First-principles data

Within PBE0-D3(BJ)//ωB97X-D3(BJ), the gas-phase electron-impact dissociative ionization SbF3 + e⁻ → F⁺ + SbF2 + 2e⁻ (remark: not checked against measurements) is found to have a thermodynamic threshold energy at 0 K of 22.25 eV.
Within DFT (r2SCAN), an O atom (neighbours In at 2.06 Å (which has 4 O), In at 2.20 Å (6 O), In at 2.20 Å (6 O), In at 2.42 Å (5 O); 2.83 Å from the defect) at an O vacancy (charge 0; the missing O was bonded to 2 In and 1 Ga; nearest metals Ga at 1.8 Å, In at 2.1 Å, In at 2.6 Å, In at 3.1 Å and In at 3.2 Å) in amorphous In-Ga-Zn-O (In:Ga:Zn = 10:1:1) (remark: such values missed their lab check; a learned potential made the glass; it may ionize in a larger cell) is found to have a ¹⁷O quadrupole coupling constant (C_Q) of -2.54 MHz and a ηQ of 0.28.
Within transition-state theory on optB88-vdW//r2SCAN+rVV10, HfI4 adsorbed on a full inhibitor layer of bis(dimethylamino)dimethylsilane (bound by SiMe2(NMe2)2 + H* → SiC4H12N* + C2H7N; 1.7 per nm²) on amorphous HfO2 with 6.7 OH per nm² (1.19 nm² cell) (remark: not checked against measurements; one patch of a glass that a learned potential made; with estimated vibrations) is found to have a molecular desorption activation energy from the local Arrhenius slope at 250 °C of 0.67 eV, a log10(k_des/s⁻¹) for molecular desorption at 150 °C of 9.8, a log10(k_des/s⁻¹) for molecular desorption at 250 °C of 11.3 and a log10(k_des/s⁻¹) for molecular desorption at 350 °C of 12.4.
The initial uptake of methylsilane with no inhibitor on Si(100)-(2×1), with one H on each dimer atom versus amorphous SiO2 with 4.1 OH per nm² (precursor at 10 Pa) was studied in transition-state theory on rev-vdW-DF2//r2SCAN+rVV10 (no better than guessing on published processes) (remark: this method missed its lab check on sticking probabilities; first steps on ideal surfaces, not a film's selectivity; one patch of a glass that a learned potential made; the slab has a lower form; this approach missed its lab check on selectivity), where its log10 of the ratio of the uptake rate on H-terminated Si to that on SiO2 at 400 °C equals -5.5, its log10 of the ratio of the uptake rate on H-terminated Si to that on SiO2 at 500 °C equals -4.7 and its log10 of the ratio of the uptake rate on H-terminated Si to that on SiO2 at 600 °C equals -4.6.
Within ωB97M-V/SMD//B3LYP-D4, the splitting of SiH3-OH at its Si-O bond by HF with water as the solvent (explicit solvation by 3 further H2O, 1 mol dm⁻³ etchant, by an associative mechanism) (remark: this method missed its lab check; no saddle was found, so a constrained structure stands in for it) is found to have an electronic energy of the third transition state (Si–O bond breaking) with respect to the separated reactants of -32.0 kJ mol⁻¹.
an isolated neutral Y–Xe atom pair (lowest-energy electronic solution found) was studied in scalar-relativistic r2SCAN, where its E(HOMO) at a distance of 1.4 Å equals -3.51 eV, its E(HOMO) at a distance of 1.5 Å equals -3.25 eV, its E(HOMO) at a distance of 1.6 Å equals -3.10 eV, its E(HOMO) at a distance of 1.8 Å equals -2.59 eV, its E(HOMO) at a distance of 2 Å equals -2.50 eV and its E(HOMO) at a distance of 2.2 Å equals -2.54 eV.
Within RPBE ΔSCF on r2SCAN+rVV10 geometries, a Cl atom (in Cl3Ta; bonded to Ta, and to Mo of the surface) of reacted TaCl5 (split into Cl3Ta (on Mo) and 2 × Cl (on Mo)) on adsorbate-free Mo (110) facet (adsorbate coverage of 0.89 per nm²) (remark: not checked against measurements; other products may be lower) is found to have a Cl 2p3/2 CLS w.r.t. site-averaged Ta-bound Cl in TaCl5(g) (adsorbate-free surface WF added) of -2.05 eV.
Within ωB97M-V without VV10//ωB97X-D3(BJ), gaseous MnBr(CO)3 (name: bromotricarbonylmanganese) is found to have a magnitude of the dipole moment of 1.73 D.
Within RPBE//rev-vdW-DF2, the reaction CHCHCHCHC(CH)O* → CHCHCHCHC(C)O* + H* on Ir(211) is found to have an ETS − EIS, with the adsorbed reactant as initial state of 1.03 eV.
Within HSE06 on r2SCAN geometries, one Mo atom inserted into a silicon-rich a-SiN:H network containing 13% hydrogen (EF = Eg/2 above the VBM) (remark: not checked against measurements; the glass is a bond-switching model; no lower charge was tried) is found to have an equilibrium charge state of 0.00 e.
Within RPBE on r2SCAN geometries, Sn on Zr's site at the I2 stacking fault on (0001) in Zr [No. 194] (remark: not checked against measurements) is found to have a segregation energy at the site closest to the fault plane (negative = bound) of -0.308 eV.
the gas-phase ion-pair formation e⁻ + i-C3F7CN → CF3CFCN⁻ + CF3⁺ + e⁻ (parent molecule: heptafluoroisobutyronitrile) was studied in ωB97M-V//ωB97X-D3(BJ) (remark: not checked against measurements), where its thermodynamic threshold energy at 0 K equals 9.72 eV.